Computed values

Sr2Ni4Mg3Zn3 (Cmmm) was studied in DFT (PBEsol), where its V/N equals 17.8 A^3/atom.